amorphous Ge35S50Te15
functional: r2SCAN with HSE06's shift
remark: a learned potential made the glass
refractive index at 1550 nm: 2.512

glassy 82.4SiO₂-17.6Al₂O₃ (mol%)
functional: r2SCAN+rVV10
remark: a learned potential made the glass
density ρ: 2.410 g/cm^3
Young's modulus E: 78.0 GPa
average cation coordination: 4.02
mean bond distance: 1.657 angstrom
ΔE_form: -3.00 eV per atom

glassy Ge₁₆Te₆₄S₂₀
functional: r2SCAN+rVV10
remark: a learned potential made the glass
density ρ: 5.010 g/cm^3
Young's modulus E: 21.1 GPa
average CN: 2.42
mean bond distance: 2.593 angstrom
ΔE_form: -0.0128 eV per atom

glassy 75TiO₂-14.4Nb₂O₅-10.6La₂O₃ (mol%)
functional: r2SCAN+rVV10
remark: a learned potential made the glass
density ρ: 4.692 g/cm^3
Young's modulus E: 104 GPa
average cation coordination: 6.08
mean bond distance: 2.081 angstrom
ΔE_form: -3.30 eV per atom

glassy 58SiO₂·30GeO₂·12ZrO₂
functional: r2SCAN with HSE06's shift
remark: a learned potential made the glass
calculated Tauc-plot optical bandgap: 6.06 eV
refractive index at 633 nm: 1.575

glassy 34.4ZnO-32.2SiO₂-11.1In₂O₃-22.2WO₃ (mol%)
functional: r2SCAN+rVV10
remark: a learned potential made the glass
density ρ: 5.054 g/cm^3
Young's modulus E: 65.3 GPa
average cation coordination: 4.63
mean bond distance: 1.900 angstrom
ΔE_form: -2.22 eV per atom

glassy Ge₁₀Sb₄₀Se₅₀
functional: r2SCAN with HSE06's shift
remark: a learned potential made the glass; this method failed a lab check: Tauc gap, between like materials
calculated Tauc-plot optical bandgap: 0.945 eV

glassy 53.6TiO₂-37.2GeO₂-9.3Al₂O₃ (mol%)
functional: r2SCAN+rVV10
remark: a learned potential made the glass
density ρ: 3.860 g/cm^3
Young's modulus E: 96.4 GPa
average cation coordination: 4.90
mean bond distance: 1.861 angstrom
ΔE_form: -2.71 eV per atom

glassy Ge₅₀Te₅₀
functional: r2SCAN+rVV10
remark: a learned potential made the glass
density ρ: 5.531 g/cm^3
Young's modulus E: 29.5 GPa
average CN: 3.02
mean bond distance: 2.698 angstrom
ΔE_form: 0.0656 eV per atom

amorphous As27Ge18Si15Te32.8Se7.2
functional: r2SCAN+D3
remark: a learned potential made the glass
calculated Eg excluding tail states: 1.21 eV

glassy Si₂₀P₁₀Te₅₀S₂₀
functional: r2SCAN+rVV10
remark: a learned potential made the glass
density ρ: 4.079 g/cm^3
Young's modulus E: 17.6 GPa
average CN: 2.56
mean bond distance: 2.447 angstrom
ΔE_form: -0.130 eV per atom

amorphous Fe60Co27Ta7B6
functional: r2SCAN meta-GGA
remark: a learned potential made the glass
density ρ: 8.864 g/cm^3
average CN: 12.6
mean bond distance: 2.570 angstrom
ΔE_form: 0.0643 eV per atom

glassy P₁₀As₅Te₅₀S₃₅
functional: r2SCAN+rVV10
remark: a learned potential made the glass
density ρ: 4.366 g/cm^3
Young's modulus E: 17.5 GPa
average CN: 2.27
mean bond distance: 2.488 angstrom
ΔE_form: 0.0202 eV per atom

glassy Si₀.₇₁Zr₀.₁₇Ba₀.₁₂O₀.₇₅₂N₀.₇₅₂
functional: r2SCAN meta-GGA
remark: a learned potential made the glass
DC dielectric constant: 10.8

glassy Si₁₅B₁₇N₃₈H₃₀ (mass density 2.367 g cm⁻³)
functional: r2SCAN+rVV10
remark: a learned potential made the glass
Young's modulus E: 151 GPa
mean bond distance: 1.613 angstrom
ΔE_form: -0.716 eV per atom
p: 4.7 GPa

glassy 60La₂O₃-40Ta₂O₅ (mol%)
functional: r2SCAN meta-GGA
remark: a learned potential made the glass
DC dielectric constant: 20.5

amorphous In59Ge21Hf14Sn6 oxide
functional: r2SCAN meta-GGA
remark: a learned potential made the glass
DC dielectric constant: 15.0

glassy Sb₂₀As₆Se₄₄Te₃₀
functional: r2SCAN+rVV10
remark: a learned potential made the glass
density ρ: 5.273 g/cm^3
Young's modulus E: 19.2 GPa
mean bond distance: 2.655 angstrom
ΔE_form: -0.0424 eV per atom

glassy 74TiO₂-26PbO (mol%)
functional: r2SCAN with HSE06's shift
remark: a learned potential made the glass
calculated Tauc-plot optical bandgap: 3.56 eV
refractive index at 633 nm: 2.440

glassy 74SiO₂-10.5La₂O₃-15.5TiO₂ (mol%)
functional: r2SCAN with HSE06's shift
remark: a learned potential made the glass
calculated Tauc-plot optical bandgap: 4.66 eV
refractive index at 633 nm: 1.682

amorphous Ge30S70
functional: HSE06 hybrid DFT
remark: a learned potential made the glass
calculated Eg excluding tail states: 3.21 eV

glassy 79.5SiO₂-20.5La₂O₃ (mol%)
functional: r2SCAN+rVV10
remark: a learned potential made the glass
density ρ: 3.899 g/cm^3
Young's modulus E: 75.8 GPa
average cation coordination: 5.03
mean bond distance: 2.046 angstrom
ΔE_form: -3.28 eV per atom

amorphous Fe75P25
functional: r2SCAN meta-GGA
remark: a learned potential made the glass
density ρ: 7.026 g/cm^3
average CN: 12.1
mean bond distance: 2.551 angstrom
ΔE_form: -0.150 eV per atom

glassy 9.3La₂O₃-90.7TeO₂ (mol%)
functional: r2SCAN meta-GGA
remark: a learned potential made the glass
DC dielectric constant: 22.1